Computed values

crystal & case & theory & remark & result \\
\hline
m-hafnium(IV) oxide & Rh$_{\mathrm{Hf}}$, charge 0, spin 1/2, about C1 symmetry, nucleus: Hf with 7 O at 2.04 to 2.22 Å, 3.17 Å from the atom with the most spin & r2SCAN on HSE06 geometries & hardly checked against measurements for such a metal; the isotropic part lacks core polarization & isotropic ¹⁷⁷Hf hyperfine coupling a 13.6 MHz; axial ¹⁷⁷Hf hyperfine coupling b (A∥ = a + 2b) 1.01 MHz \\
low quartz (silicon(IV) oxide) & Li$_{\mathrm{i}}$-Mg$_{\mathrm{Si}}$ associate, charge 0, spin 1/2, about C1 symmetry, nucleus: Si with 4 O at 1.59 to 1.67 Å, 1.67 Å from the atom with the most spin & HSE06 & the isotropic part lacks core polarization & principal ²⁹Si hyperfine value (smallest in size) 32.6 MHz; principal ²⁹Si hyperfine value (middle in size) 34.7 MHz; principal ²⁹Si hyperfine value (largest in size) 35.7 MHz \\